DFT results

PET-OMat-S (machine-learned potential) gives rhombohedral Al2NP (space group R-3m) (uniaxial strain ∥ [1-100]: +0.75%) a strain-induced change in total energy of 0.289 meV/atom and a uniaxial stress (+ tensile, − compressive) of 0.707 GPa.
DFT (r2SCAN) predicts that a sheet of Ga6Te3Se2S (+1.5% uniaxial strain along a shortest lattice vector) has a strain-induced change in total energy of 1.573 meV/atom and a σ2D (uniaxial, tensile positive) of 1.007 N/m.
PET-OMat-S (machine-learned potential) gives Pb2HfTiO6 (space group R3m) (+0.5% biaxial strain in the (11-20) plane) a strain-induced change in total energy of 0.416 meV/atom and a half-trace of the in-plane stress tensor (compression negative) of 0.972 GPa.
CHGNet 0.3.0 (machine-learned potential) gives monoclinic ordered Ge0.5Si2.5N4 (space group Pm) (uniaxial strain ∥ [100]: -1.6%) a strain-induced change in total energy of 1.760 meV/atom and a uniaxial stress (+ tensile, − compressive) of -3.139 GPa.
MACE-MPA-0 (machine-learned potential) predicts that Sr2ZrRuO6 (space group C2/m) (+2% uniaxial strain along [100]) has a strain-induced change in total energy of 2.702 meV/atom and a uniaxial stress (+ tensile, − compressive) of 3.228 GPa.
DFT (PBEsol) predicts that rhombohedral MgZnHf2O6 (space group R3) (ε_biax = -1.6% in the (0001) plane) has a strain-induced change in total energy of 7.388 meV/atom and a half-trace of the in-plane stress tensor (compression negative) of -6.328 GPa.
GFN1-xTB (tight binding) gives GaAl5As6 (space group Cm) (-2% uniaxial strain along [100]) a strain-induced change in total energy of 2.231 meV/atom and a uniaxial stress (+ tensile, − compressive) of -1.607 GPa.
DFT (PBEsol) predicts that monoclinic SnGeSi4N8 (space group Pm) (uniaxial [001] strain of +3%, laterally clamped) has a strain-induced change in total energy of 8.520 meV/atom and a uniaxial stress (+ tensile, − compressive) of 8.374 GPa.
r²SCAN+rVV10 predicts that rhombohedral Bi2Te3 (space group R-3m) (ε_biax = +2% in the (0001) plane) has a strain-induced change in total energy of 5.534 meV/atom and a half-trace of the in-plane stress tensor (compression negative) of 1.250 GPa.
MACE-MPA-0 (machine-learned potential) gives HfZr2CN2 (space group I4mm) (+2.4% biaxial strain in the (001) plane, other dimensions held) a strain-induced change in total energy of 25.72 meV/atom and a half-trace of the in-plane stress tensor (compression negative) of 13.07 GPa.
DFT (PBEsol) predicts that monoclinic LiGaS2 (space group P21) (uniaxial strain ∥ [100]: +1.2%) has a strain-induced change in total energy of 0.397 meV/atom and a uniaxial stress (+ tensile, − compressive) of 0.612 GPa.
SevenNet-l3i5 (machine-learned potential) predicts that orthorhombic PdNiSi2 (space group Pmn21) (ε_biax = -0.5% in the (100) plane) has a strain-induced change in total energy of 0.181 meV/atom and a half-trace of the in-plane stress tensor (compression negative) of -0.427 GPa.
DFT (PBEsol) gives chalcopyrite CuGaS2 (space group I-42d) (+2.4% biaxial strain in the (100) plane) a strain-induced change in total energy of 6.375 meV/atom and a half-trace of the in-plane stress tensor (compression negative) of 2.309 GPa.
MACE-MPA-0+D3(BJ) (machine-learned potential) gives BC2N (space group P2221) (-1% uniaxial strain along [001]) a strain-induced change in total energy of 1.029 meV/atom and a uniaxial stress (+ tensile, − compressive) of -5.629 GPa.
GFN1-xTB (tight binding) predicts that monoclinic ordered Ga0.25Al0.75As (space group P2/m) (ε_biax = +2% in the (100) plane, all other strains zero) (remark: doubtful: it relaxed to a cell whose proportions differ from the given one's by over 8%) has a strain-induced change in total energy of 7.335 meV/atom and a half-trace of the in-plane stress tensor (compression negative) of 3.154 GPa.
DFT (PBE) gives orthorhombic SnGeS3Se (space group Ima2) (ε_biax = +3% in the (001) plane) a strain-induced change in total energy of 10.40 meV/atom and a half-trace of the in-plane stress tensor (compression negative) of 2.221 GPa.
PET-OMat-S (machine-learned potential) gives hexagonal AgAl (space group P-6m2) (ε_biax = +1.6% in the (0001) plane) a strain-induced change in total energy of 3.241 meV/atom and a half-trace of the in-plane stress tensor (compression negative) of 1.894 GPa.
PET-OMat-S (machine-learned potential) gives rock-salt LiCl (uniaxial strain ∥ [001]: +0.8%) a strain-induced change in total energy of 0.131 meV/atom and a uniaxial stress (+ tensile, − compressive) of 0.295 GPa.
PET-OMAD-S+D3(BJ) (machine-learned potential) gives Zr3N2O3 (space group Cmc21) (-2.25% biaxial strain in the (001) plane) a strain-induced change in total energy of 16.79 meV/atom and a half-trace of the in-plane stress tensor (compression negative) of -8.738 GPa.
SevenNet-l3i5 (machine-learned potential) gives SnSiO4 (space group Cmmm) (-3% biaxial strain in the (001) plane) a strain-induced change in total energy of 19.20 meV/atom and a half-trace of the in-plane stress tensor (compression negative) of -9.778 GPa.
PET-MAD-S 1.6 (machine-learned potential) gives willemite-II Si3N4 (space group I-43d) ([001]–[110] shear strain: +1.12%) a strain-induced change in total energy of 0.797 meV/atom and a stress in shear of 2.426 GPa.
DFT (PBEsol) gives tetragonal ordered Cd0.5Hg0.5S (space group P-4m2) (uniaxial strain ∥ [110]: +2%) a strain-induced change in total energy of 0.789 meV/atom and a uniaxial stress (+ tensile, − compressive) of 0.553 GPa.
DFT (PBE) gives YSc2In3N6 (space group Cm) (+2.4% biaxial strain in the (001) plane) a strain-induced change in total energy of 10.90 meV/atom and a half-trace of the in-plane stress tensor (compression negative) of 5.292 GPa.
r²SCAN+D3(BJ)-ATM gives monoclinic AlGaV2Se8 (space group C2) (ε_biax = -1.5% in the (001) plane) (remark: doubtful: it includes the strain energy of another functional's geometry) a strain-induced change in total energy of 5.293 meV/atom.
PBE+D3(BJ) gives rhombohedral Bi2Te2Se (space group R-3m) (ε_biax = -1.5% in the (0001) plane) a strain-induced change in total energy of 3.225 meV/atom and a half-trace of the in-plane stress tensor (compression negative) of -1.098 GPa.
PBE+D3(BJ) gives monoclinic TiZr2TaSe8 (space group C2/m) (ε_biax = +1.5% in the (100) plane, all other strains zero) a strain-induced change in total energy of 3.837 meV/atom and a half-trace of the in-plane stress tensor (compression negative) of 1.876 GPa.
SevenNet-0 (machine-learned potential) gives NiAgCu2 (space group P2) (+3% biaxial strain in the (001) plane) a strain-induced change in total energy of 13.61 meV/atom and a half-trace of the in-plane stress tensor (compression negative) of 5.099 GPa.
rigid-ion Morse (force field) gives scheelite-type ZrSiO4 (ε_biax = +0.5% in the (001) plane) a strain-induced change in total energy of 0.944 meV/atom and a half-trace of the in-plane stress tensor (compression negative) of 3.016 GPa.
PET-OMat-S (machine-learned potential) predicts that Al2GeSiO7 (space group Cm) (-0.75% biaxial strain in the (001) plane) has a strain-induced change in total energy of 0.954 meV/atom and a half-trace of the in-plane stress tensor (compression negative) of -1.892 GPa.
DFT (PBE) gives tetragonal Ba2ZrTiO6 (space group P4/mmm) (ε_biax = +2% in the (100) plane) a strain-induced change in total energy of 10.94 meV/atom and a half-trace of the in-plane stress tensor (compression negative) of 5.937 GPa.
SevenNet-0 (machine-learned potential) gives tetragonal NbRuCoAl (space group P4mm) (ε_biax = -2.4% in the (001) plane) (remark: doubtful: it relaxed to a cell whose proportions differ from the given one's by over 8%) a strain-induced change in total energy of 6.043 meV/atom and a half-trace of the in-plane stress tensor (compression negative) of -2.887 GPa.
DFT (PBEsol) predicts that tetragonal NbAs (space group I41md) (uniaxial strain ∥ [001]: +1.2%) has a strain-induced change in total energy of 1.147 meV/atom and a uniaxial stress (+ tensile, − compressive) of 1.901 GPa.